According to r2SCAN meta-GGA, a (0 1 1) slab of RbBaSb [Pnma] has a surface energy of 0.31 J/m².